Computed values

| Crystal | Space group | System | Theory | Remark | Result | experiment |
|---|---|---|---|---|---|---|
| MnFe2Co2 | Immm, #71 | (001) slab, 12.3 Å slab | r2SCAN+rVV10 | doubtful | work function φ 4.62 eV | - |
| AlInGa2P4 | I-42m, #121 | neutral aluminum-on-gallium antisite (AlGa), 32-atom supercell | PBEsol | - | avg. 1NN radial relaxation around the defect (+ outward, − inward) 0.003 Å; maximum change in position of a host atom 0.005 Å | - |
| Sn2Ge2SeTe3 | Pm, #6 | - | LDA | doubtful: it includes the strain energy of another functional's geometry | formation energy per atom -0.18 eV atom⁻¹ | - |
| TiNbSiGe | Cm, #8 | tantalum incorporated on the titanium sublattice (TaTi), 1 of 8 replaced | PBE | - | electronic density of states near the Fermi level (within about 0.4 eV) 0.535 states/eV per atom | - |
| CsKBa4As2Br4 | Imm2, #44 | - | PBE | - | volumetric mass density 4.042 g cm⁻³; average nearest-neighbor distance ⟨dNN⟩ 3.361 Å; a 4.680 Å; cell parameter along the b axis 25.70 Å; cell parameter along the c axis 8.134 Å; avg. distance from Cs to its 6 NNs 3.579 Å | - |
| CoPd | Pmmm, #47 | (110) slab, 6.4 Å slab | r2SCAN | - | electronic density of states near the Fermi level (within about 0.2 eV) 0.783 states/eV per atom; spin polarisation near the Fermi level -60.31 %; largest atomic spin magnetic moment 2.156 μ_B | - |
| AgSe | F-43m, #216 | (110) slab, 14.8 Å slab | PBE | - | average nearest-neighbor distance ⟨dNN⟩ 2.546 Å; geometric slab thickness excluding atomic radii 13.02 Å; min. internuclear distance 2.523 Å | - |
| Si2GeSn | R3m, #160 | (11-20) slab, H-passivated thin film, t = 4.1 Å | PBEsol | - | calculated band gap 2.00 eV | - |
| cubic boron monophosphide | - | - | PBEsol | - | a 4.527 Å; volumetric mass density 2.990 g cm⁻³; average nearest-neighbor distance ⟨dNN⟩ 1.960 Å; avg. distance from B to its 4 NNs 1.960 Å | a = 4.537 Å (zinc blende), density = 2.9 g/cm³ (cubic, 298 K) |
| In3P2As | P-3m1, #164 | - | MACE-MPA-0 (machine-learned potential) | - | polycrystalline shear modulus in the Voigt-Reuss-Hill approximation 31.81 GPa; modulus of elasticity (Hill average) 83.35 GPa; c11 114.8 GPa; c12 51.17 GPa; c13 55.45 GPa; c33 104.8 GPa | - |
| hafnium indium carbide MAX phase | - | silver incorporated on the indium sublattice (AgIn), 1 of 8 replaced | PBEsol | - | a 3.276 Å; cell parameter along the c axis 14.73 Å; mean distance between the dopant and its 12 nearest neighbours 3.184 Å; relative variation of the volume per atom -0.423 % | - |
| Ba2IrO4 | I4/mmm | N substituting for O (next to 1 Ir), 1 in 20 | r2SCAN | - | electronic density of states near the Fermi level (within about 0.4 eV) 0.480 states/eV per atom | - |